Computed values

We ran r²SCAN on Zr₅Sn₂C₃ in No. 166 and found that its average volume per atom is 17.1 Å3/atom.

We ran r²SCAN+DMFT at 600 K with no U on the anions, paramagnetic, from the conductivity under 0.5 eV on anti-CdI2-type Ti₂O and found that its plasma energy ħω_p from σ1(ω) below 0.5 eV in dynamical mean-field theory is 3.72 eV.

We ran r²SCAN on the (211) surface of CdSnAsP in I212121 and found that its surface energy per unit area is 0.65 J/m².

We ran r²SCAN's bands fitted to HSE06's (with spin-orbit coupling) on Ga₂MoO₆ in No. 136 and found that its E_CBM − E_VBM of the bands used (HSE06+SOC) is 2.10 eV.